Compound  System  Theory  Theoretical band gap [eV]
barite-type potassium fluoborate (100)  4.3 Å film  HSE06  9.50
Pd-Ni compound Pd3Ni  (0001)-oriented film, about 9 Å thick  LDA  0.00